Calculated properties

| Crystal | System | Method | Remark | Separation between the Al under attack and the departing O [angstrom] | d(Al–Br) between the attacked atom and the Br from the molecule [angstrom] | Br–H distance (Br from the molecule, H the transferred atom) [angstrom] | Distance d(O–H) between the leaving and transferred atoms [angstrom] |
|---|---|---|---|---|---|---|---|
| Al2SiO5 glass | reaction Al-O + HBr → Al-Br + H-O of one molecule with one Al-O bond, at one 1.91 Å bond picked as typical, with the attacked Al bonded to 6 O, and the leaving O to 3 Al at angles of 95° and 164° to the bond, in the product | r2SCAN+rVV10 | a learned potential made the glass; other bonds change too; the molecule falls apart with no barrier | 3.36 | 2.46 | 2.43 | 0.97 |